hybrid DFT (HSE06) predicts that an As vacancy near the interface of pseudomorphic Al0.25Ga0.75As on GaAs(001) (d = 6.4 Å from interface 1 into GaAs, NN: 4 Ga) (remark: one site in one model; one charge is only metastable; this method missed its lab check) has a defect transition level (+2/+1) above EV of Al0.25Ga0.75As of -0.09 eV and a trap level (+2/+1) below EC of Al0.25Ga0.75As of 1.66 eV.